Computed values

Cu2InScSe3S [P1, no. 1] by r²SCAN-L (remark: doubtful: it includes the strain energy of another functional's geometry) => E_form -0.82 eV/atom